## Ba$_2$CaMnSe$_4$ in P2$_1$/m
PET-OMat, harmonic, on a structure that the potential relaxed and DFT didn't results
lowest optical phonon at Γ (negative if imaginary) by a learned potential: 44 cm⁻¹
highest phonon at Γ without the LO shift by a learned potential: 234 cm⁻¹
lowest phonon among the waves that double the cell (negative if imaginary) by a learned potential: 26 cm⁻¹
most imaginary phonon (negative, or 0 if there is none) by a learned potential: 0 cm⁻¹
top of the phonon spectrum by a learned potential: 240 cm⁻¹
mean phonon frequency by a learned potential: 118 cm⁻¹

## In$_{10}$Ni$_3$ in R$\bar{3}$m
PET-MAD, harmonic, on a structure that the potential relaxed and DFT didn't results
lowest optical phonon at Γ (negative if imaginary) by a learned potential: 32 cm⁻¹
highest phonon at Γ without the LO shift by a learned potential: 201 cm⁻¹
lowest phonon among the waves that double the cell (negative if imaginary) by a learned potential: 18 cm⁻¹
most imaginary phonon (negative, or 0 if there is none) by a learned potential: 0 cm⁻¹
top of the phonon spectrum by a learned potential: 208 cm⁻¹
mean phonon frequency by a learned potential: 116 cm⁻¹

## MoP$_5$Pt$_3$ in Pca2$_1$
PET-MAD, harmonic, on a structure that the potential relaxed and DFT didn't results
lowest optical phonon at Γ (negative if imaginary) by a learned potential: 26 cm⁻¹
highest phonon at Γ without the LO shift by a learned potential: 483 cm⁻¹
lowest phonon among the waves that double the cell (negative if imaginary) by a learned potential: 13 cm⁻¹
most imaginary phonon (negative, or 0 if there is none) by a learned potential: 0 cm⁻¹
top of the phonon spectrum by a learned potential: 483 cm⁻¹
mean phonon frequency by a learned potential: 250 cm⁻¹

## LaNbS$_4$ in P2/c
PET-MAD, harmonic, on a structure that the potential relaxed and DFT didn't results
lowest optical phonon at Γ (negative if imaginary) by a learned potential: 67 cm⁻¹
highest phonon at Γ without the LO shift by a learned potential: 430 cm⁻¹
lowest phonon among the waves that double the cell (negative if imaginary) by a learned potential: 42 cm⁻¹
most imaginary phonon (negative, or 0 if there is none) by a learned potential: 0 cm⁻¹
top of the phonon spectrum by a learned potential: 437 cm⁻¹
mean phonon frequency by a learned potential: 202 cm⁻¹